{"compound": "Zr₂Sn₃SSe₉", "space_group": "P3m1, no. 156", "system": "+3% uniaxial strain parallel to [11-20]", "method": "r2SCAN+D3(BJ)", "volume [A^3/atom]": 26.0}
{"compound": "Sn₃In₂Pd₃", "space_group": "R-3m, no. 166", "method": "r2SCAN+rVV10", "volume [A^3/atom]": 20.2}